crystal & symmetry & case & method & distance from Y to its farthest first-shell neighbor [Å] & out-of-plane strain normal to (010) [%] \\
\hline
Y$_{6}$C$_{2}$N & C2/m, No. 12 & +1.5% biaxial strain in the (010) plane & DFT-r2SCAN & 2.555 & -0.613 \\